First-principles data

Nb2O4(CO3) (P-1) by r2SCAN meta-GGA → formation energy per atom -2.4 eV/atom
Mn3VS4 (R-3m) by r²SCAN+rVV10 → formation energy per atom -1.1 eV/atom
Cd6 Ti2 V5 W5 (Amm2, no. 38) by r2SCAN meta-GGA → formation energy per atom 0.0 eV/atom
AgHg2InTe4 (I-42m) by HSE06+D3 → formation energy per atom -0.2 eV/atom
Ir1 O6 Sr2 Ta1 (P2_1/c, no. 14) by r2SCAN meta-GGA → formation energy per atom -2.7 eV/atom
ScNiB4 (Cmmm) by r2SCAN meta-GGA → formation energy per atom -0.6 eV/atom
MoTe5O18 (P-3) by r²SCAN+rVV10 → formation energy per atom -1.2 eV/atom
Ge1 Se3 Sr2 Th2 (I4/mmm, no. 139) by r2SCAN meta-GGA → formation energy per atom -1.8 eV/atom
S1 Se1 Sn1 (Pnma, no. 62) by r²SCAN+rVV10 → formation energy per atom -0.4 eV/atom
RuTe7S4O28 (P1) by r²SCAN+rVV10 → formation energy per atom -1.2 eV/atom
C1 Mo3 P1 (Cmcm, no. 63) by r2SCAN meta-GGA → formation energy per atom -0.3 eV/atom
Mg5TeSe3S (R3m) by r²SCAN+rVV10 → formation energy per atom -1.4 eV/atom